Computed values

bare β-Si3N4(0001), surface Si atom (bonded to 3 N, and to F of the adsorbate; 0.4 Å below the adsorbate-free surface's top heavy atom) beside intact adsorbed hexafluorobutadiene, coverage 0.67 per nm² / r2SCAN+rVV10 (remark: the surface is metastable, as it has a lower form; at best metastable, as a reacted form is lower) / shortest Si-N bond distance 1.67 Å / maximum bond distance r_max(Si–N) 1.73 Å / Si(surface)-F(adsorbate) bond distance 1.83 Å